DFT results

Zn0.375Cd0.625S0.0625Se0.9375/In0.1875Al0.8125As0.5Sb0.5 heterojunction on a (110) ZnS0.25Te0.75 substrate; HSE06+SOC; hole barrier from the first layer into the second -1.07 eV; calculated first layer's gap 1.66 eV; calculated second layer's gap 1.40 eV